Q: What does r²SCAN give for an N dangling bond (backed by three Ga) with added H near the interface of Al2SiO5 on GaN(0001) (interface 2 (Al$_2$SiO$_5$ on N-polar GaN(000$\bar{1}$)), 1.2 Å into the GaN) (remark: one site in one model; this method missed its lab check)?
A: The N-H bond length (charge state 0) is 1.022 Å, the harmonic N-H stretch wavenumber (charge state 0) is 3423 cm-1, the anharmonic N-H stretch wavenumber (charge state 0) is 3276 cm-1, the harmonic N-D stretch wavenumber (charge state 0) is 2501 cm-1 and the anharmonic N-D stretch wavenumber (charge state 0) is 2422 cm-1.